First-principles data

Al2NP (P3m1, trigonal), at 15 GPa
functional: PET-OMAD-S+D3(BJ) (machine-learned potential)
minimum optical phonon frequency ω_min at the Γ point (imaginary modes negative): -65.07 cm^-1

Ti3C2 (R3m, rhombohedral), under biaxial strain of +1% in the (0001) plane
functional: PBE
a-axis length: 3.123 Å
cell parameter along the c axis: 21.94 Å
volumetric mass density: 4.505 g/cm3
average nearest-neighbor distance: 2.106 Å
minimum first-shell distance around Ti: 2.067 Å
maximum first-shell bond length around titanium: 2.229 Å

InGa2Sb3 (I-4m2, tetragonal), under biaxial strain of +2.4% in the (100) plane
functional: PBEsol
strain energy: 10.02 meV per atom
average of the two in-plane principal stresses (tension taken as positive): 2.230 GPa

KMnZrF7 (Cmcm)
functional: PBE+U
ΔHf: -3.62 eV atom⁻¹